Computed values

An ordered monolayer of the carboxylic acid C7H6O2 (R-COOH → RCOO* + ½ H2, R = phenyl) on adsorbate-free Cu(100) surface (3.94 molecules/nm², 2 per cell) was studied in BEEF-vdW on rev-vdW-DF2 geometries (remark: not checked against measurements), where its energy of reaction per attached molecule starting from the unfunctionalised substrate and the gas (negative if downhill) equals -0.90 eV and its bare-substrate work function equals 4.77 eV.